Computed values

| crystal | symmetry | case | functional | remark | result |
|---|---|---|---|---|---|
| titanium disilicide (TiSi₂) | Fddd | freestanding 0.64 nm (001) film, thickness of 3 atomic layers, top surface covered by an ordered layer of adsorbed oxygen at 5.1 atoms nm⁻², lattice parameters ordered a < b < c | PBEsol on rescaled r2SCAN geometries | this method missed its lab check on elements' work functions | work function (mean of the top and bottom faces) 4.37 eV |
| gas-phase reaction V(NtBu)(OtBu)3 → V(NtBu)(OtBu)2 + OtBu | - | - | a collision-limit estimate on ωB97M-V//PBE0-D3(BJ) | not checked against measurements | log10 of an upper bound on the high-pressure rate constant in s⁻¹ (200 °C) -15.6; log10 of an upper bound on the high-pressure rate constant in s⁻¹ (300 °C) -9.1; log10 of an upper bound on the high-pressure rate constant in s⁻¹ (400 °C) -4.6 |
| HCl/m-ZrO₂(1̄11) at a coverage of 5.3 HCl per nm², starting from the clean surface | - | lateral cell area of 1.33 nm² | r2SCAN+rVV10 | a rebuilt layer, which a real surface needn't reach | mean Bader charge before the modification (surface O bonded to 1 H of the added atoms) -1.31 e; mean Bader charge after the modification (surface O bonded to 1 H of the added atoms) -1.33 e; mean length of the intact back bonds to Zr before the modification (surface O bonded to 1 H of the added atoms) 2.154 Å; mean length of the intact back bonds to Zr after the modification (surface O bonded to 1 H of the added atoms) 2.237 Å |
| Cl on the Ni site at the (011) twin boundary in MnP-type NiSi | - | one segregated atom for every 0.66 nm² of boundary | r²SCAN | not checked against measurements | segregation energy from a substitutional site in bulk NiSi (negative if bound) (most stable site) -0.72 eV |
| Si₀.₅Ge₀.₅(100)-(2×1) with one F per dimer atom | - | etch step (*Si)2(*SiF)GeF + H(g) → (*Si)(*SiF)GeHF + *Si• (H• breaking the Ge-Si back bond, from the Ge side), starting geometry around one Ge atom: Ge-F bond of 1.74 Å, Ge-Si bonds of 2.40, 2.41 and 2.46 Å, in a cell of 1.22 nm² | RPBE//r2SCAN+rVV10 | not checked against measurements; one random arrangement of the alloy; other bonds change too | reaction energy (from the separated reactants to the product) -1.20 eV |
| low-density amorphous InGaZnO₄ (5.53 g/cm³) | - | O atom (bonded to 2 In, 1 Ga and 1 Zn at 2.00 to 2.16 Å), quenched, defect-free, sample ID 6 | r²SCAN | such values missed their lab check; a learned potential made the glass | quadrupole coupling C_Q of ¹⁷O -3.04 MHz; field-gradient asymmetry η 0.28 |
| Na + Al system (two neutral atoms in free space) | - | for the lowest state found, signed by the polarity of the aluminum end | scalar-relativistic r2SCAN | - | dipole moment (1.4 Å apart) -3.96 D; dipole moment (1.5 Å apart) -4.06 D; dipole moment (1.6 Å apart) -4.14 D; dipole moment (1.8 Å apart) -4.35 D; dipole moment (2 Å apart) -2.96 D; dipole moment (2.2 Å apart) -3.61 D |
| amorphous Al₂O₃ with a surface fluorine density of 7.2 nm⁻² | - | surface Al atom (bonded to F and 4 O, and to P of the adsorbate; 1.8 Å below the adsorbate-free surface's top heavy atom) beside intact adsorbed PH3, areal coverage of 0.90 per square nanometer | HSE06 ΔSCF on r2SCAN+rVV10 geometries | its lab check passed, but had no case like this; one small patch, and a learned potential made the glass; the surface is metastable, as it has a lower form; its calibration, in a metal, may not carry over | core-level Al 2p3/2 binding energy (from the vacuum level of the adsorbate-free surface, calibrated to one measured line) 81.71 eV |
| single H2O inserted into amorphous In-Ga-Zn oxide (2:3:1 cation ratio) as an intact molecule or an OH pair | - | at a site beside a void where it rests at charge 0 as two hydroxyls, with O bonded to Zn at 2.03 Å, In at 2.17 Å, In at 2.49 Å, and O bonded to Zn at 2.00 Å, In at 2.18 Å, In at 2.29 Å | HISS | a learned potential made the glass; not checked against measurements, and a related check on crystals missed; one site in one model | energy as two hydroxyls less that as the whole molecule -0.99 eV |
| gas-phase ligand exchange between VOCl₃ and Al(CH₃)₃ to form VO(CH₃)Cl₂ and Al(CH₃)₂Cl | - | - | ωB97M-V//ωB97X-D3(BJ) | - | Eckart tunneling factor at the highest transition state (100 °C) 1; Eckart tunneling factor at the highest transition state (200 °C) 1; Eckart tunneling factor at the highest transition state (300 °C) 1; Eckart tunneling factor at the highest transition state (400 °C) 1 |
| iridium (Ir) | Fm3̄m | freestanding 0.68 nm (110) film, slab of 5 atomic layers, ordered N adlayer (9.5 atoms/nm²) on the top surface, 300 K, transport along [11̄0] | r²SCAN | not checked against measurements; the adsorbed layer is unstable against desorbing as molecules | ballistic conductance per width (Fermi level shifted by -0.2 eV) 11.1 G₀/nm; ballistic conductance per width (Fermi level shifted by -0.1 eV) 11.0 G₀/nm; ballistic conductance per width (Fermi level shifted by +0.1 eV) 12.4 G₀/nm; ballistic conductance per width (Fermi level shifted by +0.2 eV) 12.9 G₀/nm |
| elemental silicon-I | - | substitutional Co atom, neutral charge state, 1 unpaired electron, defect concentration 1 × 10²⁰ cm⁻³, T = 300 K, RTA | PBEsol (partly with r2SCAN force constants) + T-matrix and Boltzmann transport | the same calculation in r2SCAN missed its lab check; leaves out scattering by the defect's spin or reorientation; rough, as its electronic state depends on the k-points | phonon frequency (below which 50% of the heat is carried) 3.5 THz; phonon mean free path (below which 50% of the heat is carried) 77 nm |
| CH₃ on CoSi(100) with mixed Co/Si termination | - | simulation cell of 1.17 nm² in the surface plane | r2SCAN+rVV10//rev-vdW-DF2 | not checked against measurements; the slab's lower magnetic state isn't used | mean adsorption energy per adsorbate (negative if bound) (0.9 per nm²) -2.27 eV; mean adsorption energy per adsorbate (negative if bound) (3.4 per nm²) -2.23 eV; mean adsorption energy per adsorbate (negative if bound) (5.1 per nm²) -2.21 eV; mean adsorption energy per adsorbate (negative if bound) (6.8 per nm²) -2.05 eV; mean adsorption energy per adsorbate (negative if bound) (8.5 per nm²) -1.91 eV; mean adsorption energy per adsorbate (negative if bound) (10.2 per nm²) -1.67 eV |
| H₃PO₄-assisted hydrolysis of the Si–N bond in the SiCN cluster model Si(NH₂)₃-NHSi(CH₃)₃ in aqueous solution | - | 3 added explicit waters, c(etchant) = 1 mol/L, along the associative path | ωB97M-V/SMD//B3LYP-D4 | this method missed its lab check | Gibbs energy of the product complex relative to the separated reactants (25 °C) -118.3 kJ/mol |
| aqueous cleavage of the Si-O bond of Si(OPO(OH)2)(OSiH3)2-OSiH3 (a cluster model of SiO2) by HF2⁻ | - | 3 added explicit waters, c(etchant) = 1 mol/L, along the associative path | ωB97M-V/SMD//B3LYP-D4 | this method missed its lab check | electronic energy of the product complex relative to the separated reactants -86.4 kJ/mol |
| F + Y system (two neutral atoms in free space) | - | lowest-lying state found, classical elastic scattering, repulsive part of the interaction, vs. relative kinetic energy | scalar-relativistic CCSD(T) | not checked against measurements | momentum-transfer cross section (at 100 eV) 2.74 Å²; momentum-transfer cross section (at 300 eV) 1.67 Å²; momentum-transfer cross section (at 1000 eV) 0.835 Å²; momentum-transfer cross section (at 3000 eV) 0.375 Å² |